DFT results

1. monoclinic Cr3Se4 (C2/m): DFT (PBE) average DOS within approximately ±0.2 eV of the Fermi level 0.321 states/eV per atom, electron spin polarization in an energy window around EF 84.63 %, largest local spin magnetic moment μ_spin 3.208 μ_B [measured: ordered moment = 3 μB (for Cr, 4.2 K, Cr II site)]
2. GaLiS2 (Pmn21, orthorhombic), neutral vacant S site (Va(S)) (next to 3 Ga and 1 Li), vs. pure elements, 32 atoms/cell: DFT (PBEsol) energy of formation 2.9 eV
3. fluorite-type In2Pt, (111)-oriented surface, 14.9 Å thick film: SevenNet-0 (machine-learned potential) surface formation energy 0.5 J/m^2
4. Rh2O3(II)-type Ga2O3: SevenNet-0 (machine-learned potential) E_f -1.8 eV/atom [measured: Ga2O3 (C2/m): formation enthalpy = -1079 kJ/mol]
5. Ga2InAu2 (P63/mmc, hexagonal): r2SCAN+D4 average DOS within approximately ±0.4 eV of the Fermi level 0.303 states/eV per atom
6. Ti2FeS2Se2 (C2/m, monoclinic), (110)-oriented surface, 9.7 Å thick film: r2SCAN meta-GGA (remark: doubtful) surface formation energy 0.8 J/m^2
7. MgLiBi (F-43m), (110) surface, 6.9 Å film: r2SCAN meta-GGA E_vac − E_CBM 3.2 eV
8. NiCoSi2 (Pmc21, orthorhombic), (010)-oriented surface, 5.8 Å thick film: DFT-LDA (remark: doubtful: it includes the strain energy of another functional's geometry) surface formation energy 3.7 J/m^2
9. SnSeS (Imma, orthorhombic), neutral S-on-Se antisite defect (S(Se)), vs. pure elements, 24 atoms/cell: DFT (PBEsol) energy of formation -0.1 eV
10. Sn2Si3C2Ge3 (R3m, rhombohedral), (11-20)-oriented surface, 3.7 Å thick film: DFT-LDA E_vac − E_CBM 4.5 eV
11. LiZnN (F-43m), Mg substituting for Li, 1 in 16: DFT (PBE) lattice parameter a 4.967 Å, average distance from the impurity site to the 4 nearest atoms 2.125 Å, lattice volume change on a per-atom basis 2.541 %
12. Zn2Cd3S3Se2 (R3m, rhombohedral): DFT (PBEsol) directional harmonic mean hole mass ⟨1/mh*⟩⁻¹ 0.305 m_0
13. CdPSe3 (R-3, rhombohedral), S substituting for P (S(P)), 12.5% S doping: HSE06 hybrid DFT (remark: doubtful) calculated largest eigenvalue gap in the neighborhood of the Fermi level 0.906 eV [measured: undoped CdPSe3 (rhombohedral, R-3): band gap = 2.28 eV]
14. SiGe (Cm, monoclinic), neutral Ge-on-Si antisite defect (Ge(Si)) (next to 3 Ge and 1 Si), supercell of 36 atoms: DFT (PBEsol) mean radial displacement of the defect's first coordination shell (positive outward) 0.038 Å, largest displacement magnitude among host-lattice atoms 0.041 Å
15. VTaC2 (R-3m), W substituting for V, 25% W: DFT-LDA average DOS within approximately ±0.4 eV of the Fermi level 0.403 states/eV per atom
16. PtPdSi (F-43m), (110) surface, 4.1 Å film: DFT (PBEsol) (remark: doubtful: it includes the strain energy of another functional's geometry) surface formation energy 1.6 J/m^2